Task: estimate the rev-vdW-DF2//r2SCAN+rVV10 result for the etch step (*Si)2(*SiCl)Si• + HBr(g) → (*Si)2(*SiCl)SiBr + H(g) (the dangling bond taking Br from HBr) on Si(100)-(2×1):Cl with one Cl on each dimer atom (cell area 1.18 nm²) (remark: not checked against measurements).
Answer: reactant adsorption energy before reaction (negative means binding) -0.28 eV, net reaction energy including product desorption, relative to the separated reactants 0.44 eV, energy change from the separated reactants to the products as adsorbed, desorption not included 0.37 eV and desorption energy (E_des) of the gas-phase product 0.07 eV